cubic Mo<sub>3</sub>Si (No. 223), P trapped at a vacancy of Mo, phosphorus with 6 Mo and 3 Si in its coordination shell; DFT-r2SCAN; P Bader charge: -0.89 e; V<sub>Bader</sub>(P): 15.0 Å³